MgZnO2 (Pmc21) with 6.25% of the Zn sites occupied by In (1.3×10²¹ cm⁻³), atomically ordered alloy, neutral dopants on a regular lattice, r2SCAN cell of the dopant-free crystal, SOC off; LAK on r²SCAN geometries (remark: the same calculation in HSE06 missed its lab check); theoretical change in the gap between the host-like VBM and CBM on doping: -0.179 eV
amorphous In-Ga-Zn oxide (In:Ga:Zn = 2:1:3), Ga atom (bonded to 4 O; 3.54 Å from the defect) at an O vacancy with one H 3.7 Å away (charge +1; as H on metal; the missing O was bonded to 3 In and 2 Zn; the metals nearest to the vacant site are Zn at 2.2 Å, In at 2.2 Å, In at 2.3 Å, In at 2.5 Å and Zn at 2.5 Å); LAK on r²SCAN geometries (remark: such values missed their lab check; a learned potential made the glass); ⁷¹Ga quadrupolar coupling constant C_Q: -18.6 MHz
carbon substituted for silicon near the interface of SiO2 with the (11-20) face of 4H-SiC, depth 0.9 Å on the 4H-SiC side of interface 1, 3C+1O coordination; HSE06 (remark: one site in one model; shallow levels aren't counted); thermodynamically stable charge state with E_F at the 4H-SiC valence band maximum: 0.00 e; stable charge state at the CBM of 4H-SiC: -1 e
magnesium oxide (MgO) [No. 225], chromium at the magnesium position, charge 0, spin 2, about D4h symmetry, nucleus: Cr with 6 O at 2.07 to 2.20 Å, part of the defect and with the most spin; r²SCAN on HSE06 geometries (remark: transition-metal guests' couplings missed their lab check; the orbital term is left out, and may be large; in a test radical the isotropic part was over 25% off the all-electron value); ⁵³Cr isotropic hyperfine parameter a: 27.7 MHz; ⁵³Cr dipolar hyperfine coupling A_dip (A∥ = A_iso + 2A_dip): 6.94 MHz